First-principles data

compound	space group	system	method	remark	result
LiPtIn2	Fm-3m	-	PBE	-	density of states within about 0.2 eV of the Fermi energy 0.250 states/eV per atom; average Fermi velocity 10.94 10⁵ m/s
WPBr	No. 187	at the lattice parameters of WPCl	LDA	-	density of states within about 0.2 eV of the Fermi energy 0.746 states/eV per atom
MoTaS2Se2	No. 156	-	LDA	-	density of states within about 0.2 eV of the Fermi energy 0.437 states/eV per atom
SnInCu2Au2	No. 107	applied [110]–[001] shear of +3.38%	PBE+D3(BJ)	-	density of states within about 0.2 eV of the Fermi energy 0.307 states/eV per atom
hcp Fe	No. 194	+1.5% [11-20] uniaxial strain	PW91	doubtful	density of states within about 0.2 eV of the Fermi energy 1.295 states/eV per atom; average Fermi velocity 3.520 10⁵ m/s; strain energy E_s 3.231 meV atom⁻¹; applied uniaxial stress (σ > 0 for tension) 6.363 GPa
MnFeLa2O6	No. 225	-	AM05	-	density of states within about 0.2 eV of the Fermi energy 0.414 states/eV per atom; spin polarisation of the electronic states near the Fermi level -56.97 %; largest local spin magnetic moment μ_spin 2.830 Bohr magnetons
MoW2TaN4	No. 38	-	BLYP	-	density of states within about 0.2 eV of the Fermi energy 0.444 states/eV per atom
ZrCu2Au	Fm-3m	-	SCAN	-	density of states within about 0.2 eV of the Fermi energy 0.459 states/eV per atom; average Fermi velocity 5.260 10⁵ m/s
Ga2NAs	P3m1	-	WC	-	density of states within about 0.2 eV of the Fermi energy 0.139 states/eV per atom
ScV2CoH6	Amm2	-	PBE	-	density of states within about 0.2 eV of the Fermi energy 0.549 states/eV per atom
In2SbBi	No. 11	(001) plane strained biaxially by +2.4%, remaining dimensions unchanged	PBE	-	density of states within about 0.2 eV of the Fermi energy 0.323 states/eV per atom; avg. in-plane stress (+ = tension) 1.424 GPa
NbTaCN	No. 156	under biaxial strain of +0.5% in the (0001) plane	PBEsol	-	density of states within about 0.2 eV of the Fermi energy 0.417 states/eV per atom; average Fermi velocity 4.555 10⁵ m/s